Ba4PtZn3 (Pmm2) by r²SCAN => per-atom electron population of the occupied Ba(5p) states 6.0, Ba 5p-band center vs. EF (occupied states) -14.32 eV, per-atom electron population of the occupied Pt(5d) states 9.5, Pt 5d-band center vs. EF (occupied states) -2.91 eV, per-atom electron population of the occupied Zn(3d) states 10, Zn 3d-band center vs. EF (occupied states) -7.33 eV
CrMoO3 (#148) by r²SCAN+U => per-atom electron population of the occupied Cr(3d) states 4.1, Cr 3d-band center vs. VBM (occupied states) -2.51 eV, per-atom electron population of the occupied Mo(4d) states 4.1, Mo 4d-band center vs. VBM (occupied states) -2.80 eV, per-atom electron population of the occupied O(2p) states 5.0, O 2p-band center vs. VBM (occupied states) -4.06 eV